Simulation summary

SnAu₂Sb in #227 | r²SCAN (remark: doubtful: the k-mesh, or the interpolation on it, may be too coarse) | density of states within about 0.4 eV of the Fermi level 0.401 states/eV per atom
Fe4CoPt3B4 in Amm2 | r²SCAN | density of states within about 0.4 eV of the Fermi level 0.489 states/eV per atom | spin polarisation near the Fermi level -46.27 % | largest spin moment on one atom 2.998 μB
WCrO6 in P4/nmm, at 15 GPa | PBEsol (remark: doubtful: the cell isn't fully relaxed) | density of states within about 0.4 eV of the Fermi level 0.154 states/eV per atom
MnCoFe in #62 | HSE12s | density of states within about 0.4 eV of the Fermi level 0.590 states/eV per atom
Ge₃Ga₂Te₆ in #166 | optB88-vdW | density of states within about 0.4 eV of the Fermi level 0.375 states/eV per atom
Ga₇N₅P₂ in #119, +2% uniaxial deformation along [001] | LDA | density of states within about 0.4 eV of the Fermi level 0.072 states/eV per atom
Sc₆SiTe₄S in #12 | PBEsol | density of states within about 0.4 eV of the Fermi level 0.527 states/eV per atom | shear modulus (Hill average) 41.65 GPa | Young's modulus (Hill average) 104.8 GPa | Poisson's ratio (Hill average) 0.257 | longitudinal speed of sound in a polycrystal 4.966 km/s | transverse speed of sound in a polycrystal 2.839 km/s
Co₄Mn₃Ge in #123 | r²SCAN | density of states within about 0.4 eV of the Fermi level 0.688 states/eV per atom | spin polarisation near the Fermi level 39.42 % | largest spin moment on one atom 3.333 μB | energy relative to the I4/mmm order 28.95 meV/atom
Fe₃Ta₂Zr in #123, non-spin-polarized | WC | density of states within about 0.4 eV of the Fermi level 1.008 states/eV per atom
W2RhNi8 in C2/m | PBEsol | density of states within about 0.4 eV of the Fermi level 0.966 states/eV per atom
Co₅Nb in #65, FM ordering | PBEsol+SOC | density of states within about 0.4 eV of the Fermi level 1.168 states/eV per atom | largest spin moment on one atom 1.186 μB | largest orbital moment on one atom, in size 0.052 μB
Mo4SiGe in Pmc21 | HSEsol | density of states within about 0.4 eV of the Fermi level 0.584 states/eV per atom
Sr3MnFeO7 in I4mm | r²SCAN | density of states within about 0.4 eV of the Fermi level 0.105 states/eV per atom | spin polarisation near the Fermi level 53.25 % | largest spin moment on one atom 3.142 μB
Ni3In2Bi in P6/mmm, P6/mmm order with 33% unlike pairs | OFR2 (remark: doubtful: a label or description may not fit the structure that was computed) | density of states within about 0.4 eV of the Fermi level 0.506 states/eV per atom
AlIn₅P₂As₄ in #99, -2% uniaxial deformation along [110] | WC | density of states within about 0.4 eV of the Fermi level 0.445 states/eV per atom
Fe₂Zr₂GeSb in #122, non-spin-polarized | r²SCAN | density of states within about 0.4 eV of the Fermi level 1.445 states/eV per atom | energy relative to the ferromagnetic start 561.0 meV per Fe atom